First-principles data

| compound | system | method | TS distance between the Al and N atoms that become bonded [Å] | TS distance between the C and In atoms that become bonded [Å] | TS bond length of the Al–C bond that is cleaved [Å] | lower-bound estimate of the transition structure's imaginary frequency [1/cm] |
|---|---|---|---|---|---|---|
| 2×2 In adatom structure of clean InN(000-1) | reaction Al(CH3)3(g) → Al(CH3)2* + CH3* (dissociative adsorption; Al(CH3)2 goes to the N rest atom and CH3 to the In adatom) at an adatom and the nearest rest atom (bare In and bare N), surface cell area 1.30 nm² | r2SCAN+rVV10 | 1.89 | 2.51 | 2.12 | 152 |